Computed values

Task: estimate the DFT (PBEsol) result for ScTiCo₂ in Fm3̄m.
Answer: density of states within about 0.2 eV of the Fermi level 0.703 states/eV per atom, mean Fermi velocity 3.383 10⁵ m/s, spin polarisation near the Fermi level 23.57 %, shear modulus (Hill average) 63.29 GPa, Young's modulus (Hill average) 166.3 GPa and elastic constant C11 247.1 GPa